Relaxed structures from a DFT study of the aqueous cleavage of the Si-N bond of SiF3-N(SiH3)2 (a cluster model of silicon nitride) by water; 6 further explicit waters

They can include metastable forms and fragments. Learned potentials proposed many of the starting structures.

The reactants' complex (3 F, 20 H, 1 N, 7 O and 3 Si atoms, singlet), relaxed in B3LYP-D4 in a continuum of water:
34
pbc="F F F"
F 2.275 3.521 -0.578
Si 2.055 1.977 -0.219
F 0.663 1.99 0.549
F 3.182 1.633 0.845
N 2.116 1.041 -1.61
Si 1.166 1.509 -3.031
Si 3.076 -0.433 -1.794
O 1.385 -0.809 0.898
O -2.178 1.184 -0.526
O -2.271 0.851 2.25
O -0.703 -1.108 -0.783
O -2.503 -2.86 0.316
O 0.155 0.049 3.153
O -3.629 -1.549 2.437
H 0.612 0.274 -3.63
H 2.018 2.202 -4.024
H 0.082 2.408 -2.573
H 2.216 -1.636 -1.753
H 3.706 -0.358 -3.135
H 4.111 -0.488 -0.743
H 0.978 -0.502 1.751
H 1.838 -1.637 1.116
H -1.621 1.94 -0.763
H -1.617 0.391 -0.707
H -2.239 1.03 1.281
H -2.808 0.026 2.331
H 0.098 -1.025 -0.197
H -0.368 -1.373 -1.653
H -2.015 -3.653 0.584
H -1.825 -2.265 -0.091
H 0.594 0.818 3.545
H -0.725 0.385 2.831
H -4.577 -1.481 2.248
H -3.249 -2.054 1.673

The products' complex (3 F, 20 H, 1 N, 7 O and 3 Si atoms, singlet), relaxed in B3LYP-D4 in a continuum of water:
34
pbc="F F F"
F 0.097 -1.766 -0.39
Si -0.273 -2.963 0.812
F 1.203 -3.625 0.545
F -0.598 -4.125 2
N -1.387 0.772 0.043
Si -2.28 0.37 -1.402
Si -2.07 1.428 1.509
O -1.565 -3.507 -0.08
O 2.39 -0.752 -1.442
O 2.554 1.07 0.311
O 1.464 1.147 -3.199
O 1.568 0.119 2.46
O 0.696 2.473 -0.842
O -0.368 -1.714 1.928
H -3.003 -0.923 -1.286
H -3.269 1.451 -1.628
H -1.351 0.284 -2.552
H -2.91 2.59 1.132
H -2.917 0.456 2.249
H -0.968 1.866 2.397
H 2.178 1.616 -3.657
H -1.711 -3.034 -0.911
H -0.63 -2.009 2.813
H 1.59 -1.23 -1.134
H 2.153 0.698 1.189
H 1.877 1.723 -0.069
H 1.185 1.749 -2.474
H 2.076 -0.175 -2.183
H -0.689 0.044 0.243
H 1.116 0.821 2.955
H -0.114 1.986 -0.53
H 0.539 3.414 -0.668
H 2.557 0.285 -0.377
H 0.859 -0.539 2.238

An intermediate (3 F, 20 H, 1 N, 7 O and 3 Si atoms, singlet), relaxed in B3LYP-D4 in a continuum of water:
34
pbc="F F F"
F -0.5 1.842 -0.508
Si 0.776 1.079 0.225
F 0.693 -0.117 -1.045
F 0.741 2.276 1.436
N 2.395 1.509 -0.256
Si 3.119 0.74 -1.647
Si 3.259 2.705 0.68
O 0.381 -2.788 0.844
O -1.499 -1.087 -2.334
O -3.049 0.817 -1.069
O -2.177 -2.728 -0.213
O 0.427 -0.077 1.373
O -3.374 -0.786 0.917
O -1.845 0.019 2.813
H 2.356 0.968 -2.898
H 3.327 -0.719 -1.468
H 4.461 1.346 -1.845
H 4.635 2.8 0.129
H 2.664 4.062 0.593
H 3.391 2.329 2.11
H 1.031 -3.118 0.203
H 0.552 -3.291 1.657
H -1.36 -1.282 -3.273
H -0.644 -0.743 -1.994
H -2.627 0.168 -1.682
H -2.3 1.385 -0.811
H -1.293 -2.84 0.209
H -1.973 -2.28 -1.068
H -2.037 0.925 3.098
H 0.429 -1.017 1.082
H -2.899 -1.624 0.526
H -2.795 -0.444 1.697
H -0.963 0.061 2.355
H -3.301 -0.089 0.164

An intermediate (3 F, 20 H, 1 N, 7 O and 3 Si atoms, singlet), relaxed in B3LYP-D4 in a continuum of water:
34
pbc="F F F"
F -1.894 -0.62 -2.206
Si -0.341 -0.204 -1.757
F -0.057 -1.735 -1.24
F 0.057 0.127 -3.306
N 1.566 0.162 -1.328
Si 2.695 -1.203 -1.72
Si 2.155 1.748 -1.973
O 0.429 -2.198 1.645
O -0.25 1.556 1.969
O -1.618 -0.771 2.73
O 1.971 0.089 1.524
O -3.886 -0.653 1.202
O -0.775 0.981 -0.721
O -3.345 1.501 -0.362
H 4.054 -0.62 -1.798
H 2.304 -1.761 -3.028
H 2.627 -2.198 -0.637
H 2.76 1.476 -3.293
H 1.031 2.693 -2.083
H 3.177 2.241 -1.025
H 0.212 -2.325 0.707
H 1.091 -1.467 1.638
H -0.407 1.455 1.005
H -0.784 0.829 2.36
H -1.746 -1.039 3.653
H -0.906 -1.365 2.372
H 1.274 0.722 1.836
H 2.804 0.359 1.939
H -3.933 -1.454 0.657
H -3.073 -0.764 1.755
H -1.755 1.18 -0.64
H 1.619 0.228 -0.286
H -3.603 0.739 0.22
H -3.453 2.291 0.189

The products' complex (3 F, 20 H, 1 N, 7 O and 3 Si atoms, singlet), relaxed in B3LYP-D4 in a continuum of water:
34
pbc="F F F"
F 0.413 -1.991 -0.779
Si 1.673 -1.404 0.262
F 2.952 -0.852 1.251
F 2.759 -1.799 -0.897
N -1.789 0.185 -0.047
Si -2.271 1.074 1.468
Si -2.549 -1.432 -0.412
O 0.973 0.105 0.166
O 1.687 2.177 1.718
O -1.915 1.797 -2.289
O 2.668 0.465 3.635
O 0.392 -1.422 -3.461
O 0.723 1.173 -2.482
O 1.268 -2.514 1.429
H -3.728 1.286 1.384
H -1.899 0.197 2.595
H -1.515 2.339 1.459
H -2.197 -1.787 -1.795
H -4.002 -1.203 -0.266
H -2.058 -2.381 0.601
H -0.506 -1.556 -3.798
H 2.871 -0.133 2.887
H 2.406 2.713 1.35
H -0.735 0.09 -0.017
H -2.037 2.738 -2.088
H -0.938 1.682 -2.433
H 1.321 0.848 0.731
H 0.509 -3.07 1.201
H -1.944 0.828 -0.88
H 0.358 -1.732 -2.532
H 2.082 1.716 2.496
H 0.635 0.314 -2.956
H 0.87 0.896 -1.553
H 3.523 0.651 4.052

An intermediate (3 F, 20 H, 1 N, 7 O and 3 Si atoms, singlet), relaxed in B3LYP-D4 in a continuum of water:
34
pbc="F F F"
F -2.463 -2.823 0.861
Si -1.658 -1.553 0.211
F -1.107 -2.557 -1.046
F -2.078 -0.607 1.555
N -2.457 -0.48 -0.9
Si -3.407 0.85 -0.276
Si -2.355 -0.804 -2.618
O 0.057 2.543 1.558
O 0.811 0.125 2.444
O -0.02 -1.368 0.682
O 1.973 -2.007 -0.78
O 0.67 1.834 -1.005
O 3.547 0.325 2.077
O 3.05 0.475 -0.622
H -4.483 0.398 0.64
H -4.059 1.516 -1.43
H -2.589 1.874 0.417
H -2.983 -2.089 -3.008
H -3.091 0.277 -3.32
H -0.957 -0.775 -3.114
H 0.23 2.343 0.602
H -0.905 2.654 1.618
H 0.507 1.042 2.193
H 1.795 0.156 2.375
H 0.749 -1.673 0.071
H 0.333 -0.704 1.475
H 2.44 -1.134 -0.844
H 1.705 -2.227 -1.686
H 1.522 1.347 -0.903
H 0.028 1.161 -1.278
H 4.091 -0.436 2.34
H 3.948 1.089 2.523
H 3.828 0.742 -1.135
H 3.328 0.486 0.326
